First-principles data

At the PBEsol level, Al segregant at the N-terminated Mo(110)/TiN(111) coincidence interface (interfacial solute density of one atom per 0.98 nm², 14:13 surface cells in coincidence at 0.8°, TiN side strained by 0.2% and -2.7%) (remark: not checked against measurements; an idealized interface, with no sites tried inside the TiN) shows a ΔE_seg for the most stable segregation site, bulk Mo substitutional reference (negative = attractive) of -0.09 eV.
At the r2SCAN level, Nb at the coincidence interface of Mo(110) with N-terminated wurtzite AlN(000-1) (substituting on the most open Mo site, one solute atom per 0.84 nm², matched at 6:5 surface cells, rotated by 19.5°, AlN strained by 1.4% and -0.6%) (remark: not checked against measurements; an idealized interface, with no sites tried inside the AlN) shows an impurity segregation energy with respect to the substitutional position in bulk Mo (negative = attractive) of 0.09 eV.
According to HSE06, the point defect Ag(i) in 4H-carborundum (M_tot = 1 μ_B at q = +2, M_tot = 0 μ_B at q = +1, metastable state at q = +1) has a (+2/+1) CTL above the VBM of 0.56 eV and a (+2/+1) CTL below the CBM of 2.58 eV.
According to rev-vdW-DF2, an ordered monolayer of the amine C8H19N (R-NH2 → RNH2*, R = octyl) on bare Cu(111) substrate (molecular coverage 3.64 nm⁻², 1 per periodic cell) (remark: this kind of calculation missed its lab check; such changes were mostly too negative) has a work-function modification Δϕ due to the coating of -2.41 eV.
At the r2SCAN+rVV10 level, antipolar orthorhombic (Pbca) ZrO2 with Y on 6.25% of the cation sites, Si on 3.12% of the cation sites and compensating vacancies on 1.56% of the O sites (stress-free, one quasi-random Zr29Y2SiO63 cell) shows an effective coordination number (ECN) of Y of 6.8, an average first-shell bond length of Y of 2.274 Å, an effective coordination number (ECN) of Zr of 6.7, an average first-shell bond length of Zr of 2.143 Å, an effective coordination number (ECN) of Si of 4.0 and an average first-shell bond length of Si of 1.683 Å.
At the harmonic transition-state theory on RPBE//rev-vdW-DF2 level, the reaction cyclo[CCH(O)CH2CH2CCHCH2CH2]* → cyclo[CCH(O)CH2CH2CCHCH2CH]* + H* on Rh(111) shows a log10 of the rate constant of the forward reaction in s⁻¹ at 200 °C of 10.5, a log10 of the rate constant of the forward reaction in s⁻¹ at 300 °C of 11.0, a log10 of the rate constant of the forward reaction in s⁻¹ at 400 °C of 11.3 and a log10(k_rev/s⁻¹) at 300 °C, per site at unit coverages of 7.1.
At the B2GP-PLYP-D3(BJ)//ωB97X-D3(BJ) level, the gas-phase dissociative ionization e⁻ + AsH(vinyl) → AsH + C2H3⁺ + 2 e⁻ (remark: not checked against measurements) shows a thermodynamic threshold (T = 0 K) of 11.56 eV.
According to harmonic transition-state theory on rev-vdW-DF2, the dissociation of adsorbed HCl into adsorbed Cl and H atoms on the Si-terminated (021) surface of C49-TiSi2 (lattice constants a < c < b) (remark: this method missed its lab check on barriers) has a log10 of the rate constant of the forward reaction in s⁻¹ at 200 °C of 11.8, a log10 of the rate constant of the forward reaction in s⁻¹ at 300 °C of 11.7, a log10 of the rate constant of the forward reaction in s⁻¹ at 400 °C of 11.7, a log10(k_rev/s⁻¹) at 300 °C, per site at unit coverages of -1.3 and a log10 of the reaction probability per incident gas molecule at 300 °C of -0.6.
At the r2SCAN-D4//ωB97X-D3(BJ) level, the gas-phase dissociative electron attachment e⁻ + SiH2Me2 → SiHMe2 + H⁻ (remark: not checked against measurements) shows a thermodynamic threshold (T = 0 K) of 3.10 eV.
At the harmonic transition-state theory on rev-vdW-DF2 level, the reaction NbH3Cp2* → NbH3(Cp)* + (Cp)* on Si-terminated NbSi2(10-12) (remark: this method missed its lab check on barriers) shows a log10 of the rate constant of the forward reaction in s⁻¹ at 200 °C of 8.8, a log10 of the rate constant of the forward reaction in s⁻¹ at 300 °C of 9.3, a log10 of the rate constant of the forward reaction in s⁻¹ at 400 °C of 9.7 and a log10 of the reaction probability per incident gas molecule at 300 °C of 0.0.
At the CCSD(T)//ωB97X-D3(BJ) level, the ZnBr⁻ + F dissociation channel of electron attachment to an isolated ZnFBr molecule (remark: not checked against measurements) shows a thermodynamic threshold (T = 0 K) of 3.02 eV.
According to HSE06 on r2SCAN geometries, an O atom (bonded to 2 Ga and 2 Zn; 3.57 Å from the defect) at an O vacancy (charge +2; the missing O was bonded to 2 In and 1 Ga; nearest metals Ga at 2.0 Å, Ga at 2.4 Å, In at 2.4 Å, In at 3.0 Å and Ga at 3.0 Å) in a-In–Ga–Zn–O with cation ratio In:Ga:Zn = 1:3:2 (remark: such values missed their lab check; a learned potential made the glass; includes a lasting rearrangement of the glass) has an electric quadrupole coupling constant C_Q of the O-17 nucleus of 2.09 MHz.
According to PBEsol, Si at the coincidence-type interphase boundary between (111)-oriented Cu and (0001)-oriented, Ta-terminated trigonal Ta2N (interfacial solute density of one atom per 0.72 nm², 13:9 surface cells in coincidence at 13.9°, Ta2N side strained by -1.2% and -1.2%) (remark: the same calculation in r2SCAN missed its lab check; an idealized interface, with no sites tried inside the Ta2N; the conductor would break within itself first) has a change in ideal work of separation per segregant atom, Rice-Wang thermodynamic model, segregant on the Ta2N fracture surface (negative if embrittling) of 0.17 eV.
According to PBE0-D3(BJ)//ωB97X-D3(BJ), gaseous Sb(SiMe3)2⁺ (singlet, cation of: bis(trimethylsilyl)antimony) (remark: a ground state's spin is unsure) has a singlet–triplet splitting ΔE_ST (triplet minus singlet, no ZPE) of 0.00 eV.
At the HISS + transition-state theory with r2SCAN prefactors level, vacant O site in amorphous In–Ga–Zn oxide (In:Ga:Zn = 10:1:1) (sample average) (remark: a learned potential made the glass; not checked against measurements) shows a base-10 logarithm of the defect diffusivity in cm²/s at 100 °C in the +2 charge state of -20.4, a base-10 logarithm of the defect diffusivity in cm²/s at 200 °C in the +2 charge state of -16.3, a base-10 logarithm of the defect diffusivity in cm²/s at 300 °C in the +2 charge state of -13.8 and a base-10 logarithm of the defect diffusivity in cm²/s at 400 °C in the +2 charge state of -12.0.
At the r2SCAN ΔSCF level, an O atom (of a hydroxyl; neighbours In at 2.18 Å (which has 6 O), In at 2.18 Å (5 O), In at 2.57 Å (6 O); H at 0.970 Å; 0.97 Å from the defect) at interstitial H (charge +1; as a hydroxyl; nearest metals In at 2.6 Å, In at 2.6 Å, In at 2.8 Å, In at 2.8 Å and In at 3.5 Å) in amorphous In2O3 (a-In2O3) (remark: a learned potential made the glass; without the cell's charged background, about 0.2 eV higher per unit of positive charge) shows an O 1s core-level shift (CLS) from the mean O binding energy in the pristine film of 2.35 eV.